When the Pd-Pt-Au compound Pd2Pt2Au3 in C2/m is calculated with r2SCAN, the ε_1 at 633 nm is -13 and the Im(ε) at 633 nm is 19.
When yttrium iridium silicide (Y2Ir3Si4) in Cmce is calculated with r2SCAN, the ε_1 at 633 nm is 0.58 and the Im(ε) at 633 nm is 13.
When yttrium nickel silicide (YNiSi3) in I4mm is calculated with r2SCAN, the ε_1 at 633 nm is 1.7 and the Im(ε) at 633 nm is 26.
When Y8SiAs4S3 in R-3m is calculated with r2SCAN, the ε_1 at 633 nm is 5.3 and the Im(ε) at 633 nm is 6.5.
When scandium titanium germanide (ScTiGe) in I4/mmm is calculated with r2SCAN, the ε_1 at 633 nm is 5.5 and the Im(ε) at 633 nm is 18.
When the Mo-Rh-Pt compound MoRhPt3 in Cm is calculated with r2SCAN, the ε_1 at 633 nm is -5.7 and the Im(ε) at 633 nm is 48.
We ran r2SCAN on Y6P5Se in C2/m and found that its ε_1 at 633 nm is 10 and its Im(ε) at 633 nm is 7.0.
When Sc2Co3Cu in R-3m is calculated with r2SCAN, the ε_1 at 633 nm is -4.1 and the Im(ε) at 633 nm is 22.
We ran r2SCAN on the Tb-Pt-Ga compound TbPtGa in Pnma and found that its ε_1 at 633 nm is -2.7 and its Im(ε) at 633 nm is 13.
We ran r2SCAN on the Mn-Pd-Ag compound MnPd2Ag in P4/mmm and found that its ε_1 at 633 nm is 2.2 and its Im(ε) at 633 nm is 27.
We ran r2SCAN on calcium cobalt zinc nitride (Ca2CoZnN) in P4/mmm and found that its ε_1 at 633 nm is -3.0 and its Im(ε) at 633 nm is 9.3.
We ran r2SCAN on Rh2AuGa in P4/mmm and found that its ε_1 at 633 nm is -1.4 and its Im(ε) at 633 nm is 20.
When Zr5Ge3Si in P63/mcm is calculated with r2SCAN, the ε_1 at 633 nm is 6.1 and the Im(ε) at 633 nm is 23.
When the Mn-Ru compound Mn8Ru in I4/mmm is calculated with r2SCAN, the ε_1 at 633 nm is 5.2 and the Im(ε) at 633 nm is 27.
We ran r2SCAN on Rh2SiBi in Pmc21 and found that its ε_1 at 633 nm is 6.6 and its Im(ε) at 633 nm is 23.
We ran r2SCAN on the La-Mg-Al compound LaMg8Al4 in I4/mmm and found that its ε_1 at 633 nm is -23 and its Im(ε) at 633 nm is 28.
We ran r2SCAN on the Mg-Pd-Sn compound Mg4PdSn3 in P4/mmm and found that its ε_1 at 633 nm is -25 and its Im(ε) at 633 nm is 12.
When CaGa2Sb2 in P63/mmc is calculated with r²SCAN+rVV10, the ε_1 at 633 nm is 23 and the Im(ε) at 633 nm is 7.3.
When HfZrCSb in P63mc is calculated with r2SCAN, the ε_1 at 633 nm is -5.7 and the Im(ε) at 633 nm is 19.
When Li2Hg2In in P4/mbm is calculated with r2SCAN, the ε_1 at 633 nm is -20 and the Im(ε) at 633 nm is 12.
We ran r2SCAN on the Au-Ag-Ga compound Au2AgGa in P4/mmm and found that its ε_1 at 633 nm is -14 and its Im(ε) at 633 nm is 16.
When calcium lanthanum selenide (CaLa2Se3) in Immm is calculated with r²SCAN+rVV10, the ε_1 at 633 nm is 1.4 and the Im(ε) at 633 nm is 2.8.
We ran r2SCAN on TiCuP in Pnma and found that its ε_1 at 633 nm is 1.3 and its Im(ε) at 633 nm is 15.
We ran r2SCAN on the Hf-Cu-Zn-Al compound Hf2Cu4ZnAl in P-3m1 and found that its ε_1 at 633 nm is 6.9 and its Im(ε) at 633 nm is 17.